Calculated properties

## Ru(CH₂CHCCH₂)(ads) → Ru(ads) + CH₂CHCCH₂(ads) on Ru(101̄5)
harmonic transition-state theory on r²SCAN+rVV10//rev-vdW-DF2 results
remark: the same calculation in rev-vdW-DF2 missed its lab check on barriers
200 °C forward rate constant, log10(k/s⁻¹): 3.0
300 °C forward rate constant, log10(k/s⁻¹): 4.8
400 °C forward rate constant, log10(k/s⁻¹): 6.1
log10 of the site-normalized backward rate constant in s⁻¹ at unit coverages, 300 °C: 4.7

## NH₃ + Cl → NH₂ + HCl reaction with all species adsorbed on Mo(111)
harmonic transition-state theory on optB88-vdW//rev-vdW-DF2 results
remark: the same calculation in rev-vdW-DF2 missed its lab check on barriers; freeing the products takes more than this barrier; a reactant or product has no intact minimum
log₁₀(k_1/s⁻¹), forward step, per site with θ = 1 for each adsorbed reactant, T = 200 °C: -5.0
log₁₀(k_1/s⁻¹), forward step, per site with θ = 1 for each adsorbed reactant, T = 300 °C: -1.9
log₁₀(k_1/s⁻¹), forward step, per site with θ = 1 for each adsorbed reactant, T = 400 °C: 0.2

## elementary step CHC* + * → C2* + H* on Cu(111)
harmonic transition-state theory on r²SCAN+rVV10//rev-vdW-DF2 results
remark: the same calculation in rev-vdW-DF2 missed its lab check on barriers
200 °C forward rate constant, log10(k/s⁻¹): -0.6
300 °C forward rate constant, log10(k/s⁻¹): 1.8
400 °C forward rate constant, log10(k/s⁻¹): 3.5
log10 of the site-normalized backward rate constant in s⁻¹ at unit coverages, 300 °C: 5.0

## decomposition of adsorbed CHCHCHCHC to adsorbed CHCHCHC and adsorbed CH on the Rh(111) surface
harmonic transition-state theory on rev-vdW-DF2 results
remark: this method missed its lab check on barriers
200 °C forward rate constant, log10(k/s⁻¹): 1.6
300 °C forward rate constant, log10(k/s⁻¹): 3.7
400 °C forward rate constant, log10(k/s⁻¹): 5.1
log10 of the site-normalized backward rate constant in s⁻¹ at unit coverages, 300 °C: 3.1

## reaction Co(acac)2* → Co(acac)* + acac* on Si-terminated CoSi2(111), acac: acetylacetonate
harmonic transition-state theory on RPBE//rev-vdW-DF2 results
remark: DFT didn't follow the whole path; the reactant is unbound in this method, so this means little
200 °C forward rate constant, log10(k/s⁻¹): 10.7
300 °C forward rate constant, log10(k/s⁻¹): 11.3
400 °C forward rate constant, log10(k/s⁻¹): 11.8

## dissociation of adsorbed MoOCl into MoCl* and O* on Si-terminated Mo₃Si(110)
harmonic transition-state theory on r²SCAN+rVV10//rev-vdW-DF2 results
remark: the same calculation in rev-vdW-DF2 missed its lab check on barriers; no saddle was found on the path
200 °C forward rate constant, log10(k/s⁻¹): 3.1
300 °C forward rate constant, log10(k/s⁻¹): 5.0
400 °C forward rate constant, log10(k/s⁻¹): 6.3
log10 of the site-normalized backward rate constant in s⁻¹ at unit coverages, 300 °C: 8.4

## elementary step CH₂C(OH)CHCO* + * → CH₂C(O)CHCO* + H* on Ni(111)
harmonic transition-state theory on optB88-vdW//rev-vdW-DF2 results
remark: the same calculation in rev-vdW-DF2 missed its lab check on barriers
200 °C forward rate constant, log10(k/s⁻¹): 7.1
300 °C forward rate constant, log10(k/s⁻¹): 8.1
400 °C forward rate constant, log10(k/s⁻¹): 8.8
log10 of the site-normalized backward rate constant in s⁻¹ at unit coverages, 300 °C: 4.9
log10 of the probability of reaction per surface impingement from the gas at 300 °C: 0.0

## I loss from CH₃I* to give CH₃* and I* on the N-terminated (101̄1) facet of epsilon-TaN
harmonic transition-state theory on optB88-vdW//rev-vdW-DF2 results
remark: the same calculation in rev-vdW-DF2 missed its lab check on barriers
200 °C forward rate constant, log10(k/s⁻¹): 8.2
300 °C forward rate constant, log10(k/s⁻¹): 9.0
400 °C forward rate constant, log10(k/s⁻¹): 9.5
log10 of the site-normalized backward rate constant in s⁻¹ at unit coverages, 300 °C: -10.5
log10 of the probability of reaction per surface impingement from the gas at 300 °C: 0.0

## Al(CH₃CH(CH₂)CH₃)(Me-amd)(ads) → Al(CH₃CH(CH₂)CH₃)(ads) + Me-amd(ads) on Al₃Sc(111) (Al/Sc termination), Me-amd: N,N'-dimethylacetamidinate
harmonic transition-state theory on rev-vdW-DF2 results
remark: this method missed its lab check on barriers; DFT didn't follow the whole path
200 °C forward rate constant, log10(k/s⁻¹): 7.4
300 °C forward rate constant, log10(k/s⁻¹): 8.1
400 °C forward rate constant, log10(k/s⁻¹): 8.6
log10 of the site-normalized backward rate constant in s⁻¹ at unit coverages, 300 °C: 9.4

## reaction W((CH3)3CN)2(N(CH3)2)* → W((CH3)3CN)(N(CH3)2)* + (CH3)3CN* on Si-terminated tetragonal WSi2(112)
harmonic transition-state theory on optB88-vdW//rev-vdW-DF2 results
remark: the same calculation in rev-vdW-DF2 missed its lab check on barriers
200 °C forward rate constant, log10(k/s⁻¹): 2.1
300 °C forward rate constant, log10(k/s⁻¹): 4.1
400 °C forward rate constant, log10(k/s⁻¹): 5.6
log10 of the site-normalized backward rate constant in s⁻¹ at unit coverages, 300 °C: -1.8

## reaction SiHCH3* → CH3* + SiH* on Si/Ti-terminated C54-TiSi2(131) (axes a < b < c)
harmonic transition-state theory on r²SCAN+rVV10//rev-vdW-DF2 results
remark: the same calculation in rev-vdW-DF2 missed its lab check on barriers
200 °C forward rate constant, log10(k/s⁻¹): 4.3
300 °C forward rate constant, log10(k/s⁻¹): 5.8
400 °C forward rate constant, log10(k/s⁻¹): 6.8
log10 of the site-normalized backward rate constant in s⁻¹ at unit coverages, 300 °C: 8.5

## reaction CHCHC* → C2H2* + C* on Si-terminated hexagonal MoSi2(10-11)
harmonic transition-state theory on r²SCAN+rVV10//rev-vdW-DF2 results
remark: the same calculation in rev-vdW-DF2 missed its lab check on barriers; the saddle has no imaginary mode on a rigid slab; the barrier may be too low, as DFT didn't follow the whole path
200 °C forward rate constant, log10(k/s⁻¹): -5.9
300 °C forward rate constant, log10(k/s⁻¹): -2.5
400 °C forward rate constant, log10(k/s⁻¹): -0.1
log10 of the site-normalized backward rate constant in s⁻¹ at unit coverages, 300 °C: -2.2

## the reaction MoONCl2* → MoONCl* + Cl* on Mo/N-terminated β-Mo2N(001)
harmonic transition-state theory on rev-vdW-DF2 results
remark: this method missed its lab check on barriers
200 °C forward rate constant, log10(k/s⁻¹): 11.3
300 °C forward rate constant, log10(k/s⁻¹): 11.5
400 °C forward rate constant, log10(k/s⁻¹): 11.7
log10 of the site-normalized backward rate constant in s⁻¹ at unit coverages, 300 °C: 10.4

## reaction Al(C2H5)2(Cp)* → Al(C2H5)2* + (Cp)* on Al/Rh-terminated RhAl(110)
harmonic transition-state theory on RPBE//rev-vdW-DF2 results
200 °C forward rate constant, log10(k/s⁻¹): 8.9
300 °C forward rate constant, log10(k/s⁻¹): 9.9
400 °C forward rate constant, log10(k/s⁻¹): 10.6
log10 of the site-normalized backward rate constant in s⁻¹ at unit coverages, 300 °C: 6.4
log10 of the probability of reaction per surface impingement from the gas at 300 °C: -7.0

## CCCCC* → CCC* + C2* on Al-terminated γ-TiAl(110)
harmonic transition-state theory on optB88-vdW//rev-vdW-DF2 results
remark: the same calculation in rev-vdW-DF2 missed its lab check on barriers; the saddle has no imaginary mode on a rigid slab; the barrier may be too low, as DFT didn't follow the whole path
200 °C forward rate constant, log10(k/s⁻¹): 0.4
300 °C forward rate constant, log10(k/s⁻¹): 2.7
400 °C forward rate constant, log10(k/s⁻¹): 4.3
log10 of the site-normalized backward rate constant in s⁻¹ at unit coverages, 300 °C: 2.4

## reaction CH* → C* + H* on Si-terminated PtSi(011) (axes b < a < c)
harmonic transition-state theory on rev-vdW-DF2 results
remark: this method missed its lab check on barriers; the surface itself rearranges
200 °C forward rate constant, log10(k/s⁻¹): -7.6
300 °C forward rate constant, log10(k/s⁻¹): -4.0
400 °C forward rate constant, log10(k/s⁻¹): -1.4
log10 of the site-normalized backward rate constant in s⁻¹ at unit coverages, 300 °C: 1.2